Computed values

LDA predicts that MgY4ScOs2 (R-3m) has a density of states within about 0.2 eV of the Fermi level of 0.952 states/eV per atom.
PBE0@PBE gives Na₂TaNbO₆ (#123) (-4.5% (001) biaxial strain) a computed band gap of 4.4 eV.